Simulation summary

Compound; Symmetry; Method; Result
WIr3ZrHf; #160; PBEsol; "electronic density of states near the Fermi level (within about 0.4 eV) 0.759 states/eV per atom; arithmetic mean of the Voigt and Reuss shear moduli 122.8 GPa; E_Hill 318.6 GPa; Γ-point frequency of the computational cell's topmost phonon branch 251.4 cm^-1; VRH Poisson's ratio 0.298; polycrystalline P-wave velocity 5.009 km/s"
rock-salt ScSe; Fm-3m; r²SCAN+rVV10; electronic density of states near the Fermi level (within about 0.4 eV) 0.632 states/eV per atom
NiRhZrMg; #216; MS0; electronic density of states near the Fermi level (within about 0.4 eV) 0.640 states/eV per atom
ZnRh2Ta; #139; BEEF-vdW; electronic density of states near the Fermi level (within about 0.4 eV) 0.363 states/eV per atom